Computed values

## silicon (Si), interstitial oxygen complexed with a substitutional platinum atom, Cs-symmetric defect, net charge +1
PBEsol at r2SCAN's lattice results
mean distance from O to 2 Si neighbours (for the defect's O, 64-site cell, one k-point): 1.631 Å

## amorphous Si3N4, surface groups: 4.3 NH2/nm² + 4.3 NH/nm², reaction [CH3O3S]* + MoO2Cl2 → Cl* + [CH3O3S]MoO2Cl at a full inhibitor layer of methanesulfonic acid (bound by MeSO3H + NH2* → CH3SO3* + NH3; 3.4 per nm²), less one molecule per cell,, surface cell area 1.16 nm², p = 10 Pa
transition-state theory on HSE06-D3(BJ)//r2SCAN+rVV10 results
remark: not checked against measurements; its edge-sharing tetrahedra may be unusually reactive; one patch of a glass that a learned potential made; the slab has a lower form; with estimated vibrations
log10 of the net rate per site in s⁻¹, ignoring competing reactions (250 °C): -12.0
log10 of the net rate per site in s⁻¹, ignoring competing reactions (400 °C): -9.6
log10 of the net rate per site in s⁻¹, ignoring competing reactions (550 °C): -8.0

## a 5-atom Rh cluster on Ru(0001), unreacted with the surface
r2SCAN+rVV10 results
remark: this method missed its lab check; the program warned about an electronic state
energy of the heaped or upright form less the flat-lying form: 1.63 eV

## amorphous multicomponent oxide with In, Ga and Zn cations in a mole ratio of 5:1:3, O atom (bonded to 3 In and 1 Zn; 1.74 Å from the defect) at an O vacancy (charge 0; the missing O was bonded to 4 In; nearest metals In at 1.7 Å, In at 1.9 Å, In at 2.1 Å, In at 2.6 Å and Zn at 3.2 Å)
HSE06 on r2SCAN geometries results
remark: such values missed their lab check; a learned potential made the glass; it may ionize in a larger cell; the sign means little, as η is near 1
quadrupole coupling C_Q of ¹⁷O: -2.98 MHz

## reaction Rh(cod)Cp(g) + 29 N2O(g) → Rh(s) + 13 CO2(g) + 11/2 H2(g) + 29 N2(g) + 3 H2O(g), cod: 1,5-cyclooctadiene
CCSD(T) with measured sublimation enthalpies results
reaction enthalpy at 298 K: -88.34 eV

## gas-phase ion-pair formation e⁻ + Hf(OMe)4(AsH3) → Hf(OMe)3(AsH3)⁺ + OCH3⁻ + e⁻
B2GP-PLYP-D3(BJ)//ωB97X-D3(BJ) results
remark: not checked against measurements
thermochemical threshold energy at 0 K: 8.06 eV

## Σ9 (221)[1-10] symmetric tilt grain boundary in rock-salt MgO
HSE06 results
remark: from thin grains and few k-points, so it can be tenths of an eV off
theoretical band gap: 4.44 eV
highest occupied level relative to the bulk valence band maximum: 0.70 eV
lowest empty level relative to the bulk conduction band minimum: -1.39 eV

## amorphous InGaO_x (In/Ga = 1/2), O atom (bonded to 2 In and 1 Ga; 1.61 Å from the defect) at interstitial H (charge +1; as a hydroxyl; nearest metals Ga at 2.5 Å, In at 2.6 Å, In at 2.6 Å, In at 2.9 Å and In at 2.9 Å)
LAK on r2SCAN geometries results
remark: such values missed their lab check; a learned potential made the glass; includes a lasting rearrangement of the glass
quadrupole coupling C_Q of ¹⁷O: 4.12 MHz

## HCO* dissociation to CH* + O* at the (111) surface of iridium
harmonic transition-state theory on rev-vdW-DF2 results
remark: this method missed its lab check on barriers
log10 of the forward rate constant in s⁻¹ (200 °C): -1.8
log10 of the forward rate constant in s⁻¹ (300 °C): 0.7
log10 of the forward rate constant in s⁻¹ (400 °C): 2.5
log10 of the backward rate constant in s⁻¹ (300 °C, per site at unit coverages): -1.7

## F + F system (two neutral atoms in free space), lowest-lying state found, central collision (b = 0), energy in the centre-of-mass frame
scalar-relativistic CCSD(T) results
remark: not checked against measurements
distance of closest approach (at 1 eV): 1.124 Å
distance of closest approach (at 3 eV): 1.059 Å
distance of closest approach (at 10 eV): 0.940 Å
distance of closest approach (at 30 eV): 0.794 Å
distance of closest approach (at 100 eV): 0.614 Å
distance of closest approach (at 1000 eV): 0.2803 Å

## α-cristobalite SiO2(101) with an F coverage of 4.9 nm⁻², ligand transfer F* + BCl3 → Cl* + BFCl2, which hands Cl to a top Si atom (originally bonded to 3 O and 1 F), lateral cell area of 1.63 nm²
transition-state theory on HSE06-D3(BJ)//r2SCAN+rVV10 results
remark: r2SCAN+rVV10 missed its lab check on barriers
log10 of the rate of crossing the barrier in s⁻¹ (from the gas at 1 Torr, per free site, 150 °C): -12.6
log10 of the rate of crossing the barrier in s⁻¹ (from the gas at 1 Torr, per free site, 250 °C): -10.1
log10 of the rate of crossing the barrier in s⁻¹ (from the gas at 1 Torr, per free site, 350 °C): -8.3
log10 of the rate constant of crossing the barrier in s⁻¹ (from the adsorbed state, 150 °C): -5.6
log10 of the rate constant of crossing the barrier in s⁻¹ (from the adsorbed state, 250 °C): -2.4
log10 of the rate constant of crossing the barrier in s⁻¹ (from the adsorbed state, 350 °C): -0.2

## hydroxylated m-HfO2(-111) with terminal and bridging OH coverages of 2.3 and 2.3 nm⁻², Hf atom (bonded to 4 F, and to 2 O of the surface) of intact adsorbed HfF4, θ = 0.76 nm⁻²
HSE06 ΔSCF on r2SCAN+rVV10 geometries results
remark: not checked against measurements; less sure for a transition metal in a compound
core-level Hf 4f7/2 binding-energy shift (relative to Hf bonded to 4 F in gaseous HfF4): -2.93 eV

## glassy As2Se3, reaction As-As + H2O → As-OH + H-As of one molecule with one As-As bond, at one 2.55 Å bond picked as typical, with the attacked As bonded to 2 Se and 1 As, and the leaving As to 2 Se and 1 As at angles of 101° and 103° to the bond
r2SCAN on r2SCAN+rVV10 geometries results
remark: not checked against measurements; a learned potential made the glass
energy of the molecule beside the bond before it reacts (relative to the free gas and the empty glass): -0.47 eV

## surface reaction HBr_ads + O_ads → OH_ads + Br_ads on Mo(111)
harmonic transition-state theory on rev-vdW-DF2 results
remark: this method missed its lab check on barriers
log10 of the forward rate constant in s⁻¹ (200 °C, per site at unit coverages): 12.2
log10 of the forward rate constant in s⁻¹ (300 °C, per site at unit coverages): 12.2
log10 of the forward rate constant in s⁻¹ (400 °C, per site at unit coverages): 12.3
log10 of the backward rate constant in s⁻¹ (300 °C, per site at unit coverages): -3.1

## the reactant complex of the gas-phase protolysis Ru(EtCp)(dmpd) + HCl → Ru(dmpd)Cl + EtCpH, singlet; EtCpH: 1-ethylcyclopentadiene, dmpd: 2,4-dimethylpentadienyl
PBE0-D3(BJ)//ωB97X-D3(BJ) results
remark: not checked against measurements
enthalpy at 298 K relative to the separated reactants: -34.5 kJ/mol

## gaseous Cr(CO)5
PBE0-D3(BJ) results
shortest Cr-C distance (centre to ligand): 1.820 Å
longest Cr-C distance (centre to ligand): 1.893 Å
intrinsic atomic orbital charge on the central Cr: 0.38 e
Bader charge on the central Cr: 1.15 e

## O interstitial in low-density amorphous InGaZnO4 (4.75 g/cm³), site with a peroxide configuration at q = 0, O–Ga = 1.89 Å and O–In = 2.15 Å on one O, O–Zn = 2.05 Å and O–In = 2.22 Å on the other
HSE06 results
remark: a learned potential made the glass; not checked against measurements, and a related check on crystals missed; a single hole may be bound too weakly; one site in one model; includes a lasting rearrangement of the glass; a lower form of another sort isn't counted
effective correlation energy U: -1.04 eV

## gas-phase reaction TeBr2 + NH3 → TeBr(NH2) + HBr
ωB97M(2)//PBE0-D3(BJ) results
remark: not checked against measurements
reaction enthalpy at 298 K: 54.3 kJ/mol

## amorphous Al2O3 with 7.2 OH/nm², reaction O-H* + Si3H8 → O-SiH2(SiH3)* + SiH4, lateral cell area: 1.11 nm²
optB88-vdW//r2SCAN+rVV10 results
remark: r2SCAN+rVV10 missed its lab check on barriers; a higher saddle may lie on the way; one patch of a glass that a learned potential made; other bonds change too; the slab has a lower form
transition-state energy (relative to the separated reactants): 0.19 eV

## AbC AcB-stacked antiparallel bilayer PtSe2, out-of-plane pressure of 4 GPa, stacking labeled bottom to top, anions in uppercase
r2SCAN+rVV10 results
remark: not checked against measurements
interlayer spacing between the facing atomic planes: 2.584 Å
electrostatic potential step (vacuum above minus below): 131.2 mV
interlayer shear mode of rigid layers: 25.0 cm-1
interlayer breathing mode of rigid layers: 42.7 cm-1
mean electrostatic potential at the upper layer's atoms minus the lower's: 115.3 mV
electron transfer from the lower layer to the upper: -5.88 ×10¹² cm⁻²

## gas-phase reaction Ti(NMe2)2(OiPr)2 → Ti(NMe2)2(OiPr) + OiPr
PBE0-D3(BJ) results
remark: not checked against measurements
bond dissociation enthalpy at 298 K: 415.0 kJ/mol
reaction entropy at 298 K and 1 bar: 204 J/(mol K)

## Ge(100)-(2×1), with one H on each dimer atom, etch step (*Ge)2(*GeH)GeF + HF(g) + H2O(g) → (*Ge)2GeF2 + *GeH2 + H2O(g) (HF breaking the Ge-Ge dimer bond, with H2O as the proton's relay), 1.28 nm² cell
rev-vdW-DF2//r2SCAN+rVV10 results
remark: r2SCAN+rVV10 missed its lab check on barriers
activation barrier (from the adsorbed state): 1.16 eV
transition-state energy (relative to the separated reactants): 0.26 eV
reverse barrier (from the adsorbed products): 1.12 eV

## 3C-silicon carbide, silicon vacancy complexed with a nitrogen-on-carbon substitution, 3C polytype, charge 0, spin 3/2, about C3v symmetry, nucleus: Si with 4 C at 1.88 to 1.89 Å, 4.61 Å from the atom with the most spin, mean of 6 alike
DD-PBE0 on HSE06 geometries results
remark: a state with opposed spins is lower; not HSE06's ground state
net spin on the atom (in its Voronoi cell): 0.007 electrons

## gaseous ZnCl(Me-amd)⁺, doublet, cation of: chloro(N,N'-dimethylacetamidinato)zinc
ωB97X-D3(BJ) results
Zn-Cl distance: 2.076 Å
Zn-N distance (center to ligand): 2.083 Å
smallest Cl-Zn-N angle: 148 degrees
largest Cl-Zn-N angle: 149 degrees
N-Zn-N angle: 63 degrees